wurtzite gallium nitride, ($\mathrm{In_{Ga}}$ + $\mathrm{Li_{Ga}}$) complex, charge -2, Cs symmetry, atom: the defect's Li, with 4 N as neighbours / r2SCAN / single-atom (Einstein) wavenumber (stiffest axis, with all other atoms held) 499 cm-1 / single-atom (Einstein) wavenumber (middle axis, with all other atoms held) 476 cm-1 / single-atom (Einstein) wavenumber (softest axis, with all other atoms held) 472 cm-1
4H-silicon carbide, ($\mathrm{P_{C}}$ + $\mathrm{Ti_{Si}}$) complex, 4H polytype, charge +1, C3v symmetry, atom: the defect's P, with 3 Si and 1 Ti as neighbours / PBEsol at r²SCAN's lattice / single-atom (Einstein) wavenumber (stiffest axis, with all other atoms held) 436 cm-1
w-aluminum nitride, ($\mathrm{O_{N}}$ + $\mathrm{Ti_{Al}}$) complex, charge -1, C1 symmetry, atom: the defect's O, with 3 Al and 1 Ti as neighbours / HSE06 at r²SCAN's lattice / single-atom (Einstein) wavenumber (stiffest axis, with all other atoms held) 597 cm-1
cubic scandia (space group Ia-3, No. 206), ($\mathrm{Al_{Sc}}$ + $\mathrm{N_{O}}$) complex, charge 0, C1 symmetry, atom: the defect's N, with 1 Al, 3 Sc and 2 O as neighbours / r2SCAN / single-atom (Einstein) wavenumber (stiffest axis, with all other atoms held) 568 cm-1 / single-atom (Einstein) wavenumber (middle axis, with all other atoms held) 430 cm-1 / single-atom (Einstein) wavenumber (softest axis, with all other atoms held) 409 cm-1
h-boron nitride, ($\mathrm{O_{N}}$ + $\mathrm{H_{i}}$) complex, at the measured lattice, charge 0, Cs symmetry, atom: the defect's O, with 3 B as neighbours / r2SCAN / single-atom (Einstein) wavenumber (stiffest axis, with all other atoms held) 847 cm-1 / single-atom (Einstein) wavenumber (middle axis, with all other atoms held) 672 cm-1 / single-atom (Einstein) wavenumber (softest axis, with all other atoms held) 409 cm-1
zinc-blende GaP (space group F-43m), Cd on Ga's site next to N on P's site, charge -1, C3v symmetry, atom: the defect's N, with 3 Ga and 1 Cd as neighbours / r2SCAN / single-atom (Einstein) wavenumber (stiffest axis, with all other atoms held) 526 cm-1 / single-atom (Einstein) wavenumber (middle axis, with all other atoms held) 526 cm-1 / single-atom (Einstein) wavenumber (softest axis, with all other atoms held) 423 cm-1
A-type lanthana, ($\mathrm{H_{i}}$ + $\mathrm{O_{i}}$) complex, charge +1, at a 6-fold site of O, C1 symmetry, atom: the defect's H, with 1 O and 3 La as neighbours / r2SCAN / single-atom (Einstein) wavenumber (stiffest axis, with all other atoms held) 3409 cm-1 / single-atom (Einstein) wavenumber (middle axis, with all other atoms held) 1125 cm-1 / single-atom (Einstein) wavenumber (softest axis, with all other atoms held) 525 cm-1
zinc-blende ZnS (space group F-43m), vacancy of S next to interstitial H, charge -1, C2v symmetry, atom: the defect's H, with 2 Zn as neighbours / r2SCAN (remark: the cell may be too small) / single-atom (Einstein) wavenumber (stiffest axis, with all other atoms held) 1508 cm-1 / single-atom (Einstein) wavenumber (middle axis, with all other atoms held) 660 cm-1 / single-atom (Einstein) wavenumber (softest axis, with all other atoms held) 591 cm-1
β-gallium(III) oxide, $\mathrm{Cl_{O}}$, charge +1, at a 3-fold site of O, Cs symmetry, atom: the defect's Cl, with 3 Ga and 2 O as neighbours / r2SCAN / single-atom (Einstein) wavenumber (stiffest axis, with all other atoms held) 344 cm-1 / single-atom (Einstein) wavenumber (middle axis, with all other atoms held) 260 cm-1 / single-atom (Einstein) wavenumber (softest axis, with all other atoms held) 237 cm-1
2H-tungsten diselenide, ($\mathrm{Mo_{W}}$ + $\mathrm{P_{Se}}$) complex, 2H polytype, at the measured lattice, charge 0, Cs symmetry, atom: the defect's P, with 2 W and 1 Mo as neighbours / r2SCAN / single-atom (Einstein) wavenumber (stiffest axis, with all other atoms held) 342 cm-1 / single-atom (Einstein) wavenumber (middle axis, with all other atoms held) 336 cm-1 / single-atom (Einstein) wavenumber (softest axis, with all other atoms held) 328 cm-1
2H-molybdenum disulphide (space group P6$_{3}$/mmc, No. 194), ($\mathrm{O_{S}}$ + $\mathrm{H_{i}}$) complex, 2H polytype, at the measured lattice, charge 0, Cs symmetry, atom: the defect's H, with 1 O as neighbours / r2SCAN / single-atom (Einstein) wavenumber (stiffest axis, with all other atoms held) 3441 cm-1 / single-atom (Einstein) wavenumber (middle axis, with all other atoms held) 759 cm-1 / single-atom (Einstein) wavenumber (softest axis, with all other atoms held) 613 cm-1
zinc-blende InP (space group F-43m), Be on In's site next to Si on In's site, charge 0, Cs symmetry, atom: the defect's Si, with 4 P as neighbours / r2SCAN (remark: further local modes may be missing; the cell may be too small) / single-atom (Einstein) wavenumber (stiffest axis, with all other atoms held) 338 cm-1 / single-atom (Einstein) wavenumber (middle axis, with all other atoms held) 334 cm-1 / single-atom (Einstein) wavenumber (softest axis, with all other atoms held) 329 cm-1
Si2N2O (space group Cmc21), F on O's site next to a vacancy of Si, charge -2, C1 symmetry, atom: the defect's F, with 1 Si as neighbours / PBEsol at r²SCAN's lattice / single-atom (Einstein) wavenumber (stiffest axis, with all other atoms held) 702 cm-1
HfSiO4 (space group I41/amd), F on O's site next to Si on Hf's site, charge 0, C1 symmetry, atom: the defect's F, with 1 Si and 1 Hf as neighbours / r2SCAN / single-atom (Einstein) wavenumber (stiffest axis, with all other atoms held) 664 cm-1 / single-atom (Einstein) wavenumber (middle axis, with all other atoms held) 301 cm-1 / single-atom (Einstein) wavenumber (softest axis, with all other atoms held) 216 cm-1